Computed values

1. RbBiF4 (Ama2): DD-r²SCANH with spin-orbit coupling DD-r²SCANH Eg(min. direct) − Eg(fundamental) 0.00 eV
2. trigonal BaMg₂Bi₂ (P-3m1): DD-r²SCANH with spin-orbit coupling DD-r²SCANH Eg(min. direct) − Eg(fundamental) 0.00 eV
3. orthorhombic dilithium metasilicate (Li₂SiO₃) (Cmc2₁): DD-r²SCANH DD-r²SCANH Eg(min. direct) − Eg(fundamental) 0.35 eV
4. Tl3VO4 (P63): DD-r²SCANH with spin-orbit coupling DD-r²SCANH Eg(min. direct) − Eg(fundamental) 0.18 eV